When LaI in P63/mmc (r2SCAN structure) is calculated with hybrid DFT (HSE06) (remark: the structure isn't fully relaxed; without dispersion, so weakly bound layers or chains may lie too far apart), the a-axis ρ₀λ figure of merit in the constant-mean-free-path approximation is 35.0 ×10⁻¹⁶ Ω m², the c-axis ρ₀λ figure of merit in the constant-mean-free-path approximation is 78.6 ×10⁻¹⁶ Ω m² and the ρλ product (constant mean free path, from the direction-averaged conductivity) is 42.9 ×10⁻¹⁶ Ω m².
We ran hybrid DFT (HSE06) on migration of the Cr interstitial in monoclinic HfO2 in P21/c, #14 (path: the lowest for long-range travel along one line, charge +3) (remark: a rival form or path lies close; the supercell may bias an open shell's anisotropy; not checked against measurements) and found that its dE_m/dε for in-plane biaxial strain, (001) plane (ε > 0 in tension) is -161 meV/% and its strain coefficient of the migration energy under uniaxial tension along [100] is -36 meV/%.
When the 24 Zn atoms in a-InGaZnO4 cooled at a rate of 270 × 10¹² K/s (quenched structure 4, no defects) is calculated with DFT (r2SCAN) (remark: such values missed their lab check; a learned potential made the glass), the mean absolute ⁶⁷Zn quadrupolar coupling constant C_Q over all sites is 24.8 MHz, the mean absolute ⁶⁷Zn quadrupolar coupling constant C_Q over the 17 sites coordinated by 4 O atoms is 24.4 MHz and the mean absolute ⁶⁷Zn quadrupolar coupling constant C_Q over the 5 sites coordinated by 5 O atoms is 23.5 MHz.
We ran TASK on r²SCAN+rVV10 geometries on a shorted MIM capacitor with a wurtzite Al0.67Sc0.33N(0001) dielectric and Mo(110) electrodes (8 cation planes thick, ordered alloy with zigzag chains of the rarer cation, bcc Mo strained to fit the film, abrupt single-domain model, with 2/3 N added for each outermost cation at its top interface, at the bottom electrode) (remark: the same calculation in r2SCAN+rVV10 missed its lab check; an electrode reconstructed; includes any change in the interface's bonding) and found that its electron barrier change ΔΦ_n upon polarization switching (away from the electrode minus toward it) is -0.34 eV.
When Zn on Mg's site in MgO in Fm-3m (neutral, 1e20 defects/cm³) is calculated with r²SCAN + T-matrix and Boltzmann transport (remark: this method missed its lab check), the κ_lat(200 K) is 68.6 W m-1 K-1, the κ_lat(400 K) is 34.0 W m-1 K-1 and the κ_lat(600 K) is 21.9 W m-1 K-1.
We ran optB88-vdW//rev-vdW-DF2 on scission of surface-bound Ti(HBr)(NH)Br3 into surface-bound Ti(NH)Br3 and HBr on the N/Ti termination of TiN(100) (remark: the same calculation in rev-vdW-DF2 missed its lab check; freeing the products takes more than this barrier; a reactant or product has no intact minimum) and found that its activation barrier relative to the adsorbed reactant is 0.10 eV.
When a surface O atom (bonded to H and 2 Al, and to Hf of the adsorbate; donating an H bond to O; 0.1 Å above the adsorbate-free surface's top heavy atom; one of 2 alike) beside the adsorbed product of the step O-H* + Hf(OtBu)4 → O-Hf(OtBu)3* + tBuOH on hydroxyl-covered (0001) face of alpha-Al2O3 bearing 15.3 bridged OH groups per square nanometre (θ = 0.73 nm⁻²) is calculated with PBEsol ΔSCF on r²SCAN+rVV10 geometries (remark: its lab check passed, but had no case like this; the product may have lower forms), the O 1s core-level binding energy (CLBE, from the surface's pre-adsorption vacuum level, aligned to one measured peak) is 535.79 eV and the O 1s binding energy shift relative to the substrate peak is 1.45 eV.
We ran rev-vdW-DF2//r²SCAN+rVV10 on TaCl5 on clean monoclinic ZrO2(-111) (associative (non-dissociative) adsorption at 0.75 nm⁻²) (remark: not checked against measurements) and found that its E_ads (negative for stable adsorption) is -2.93 eV.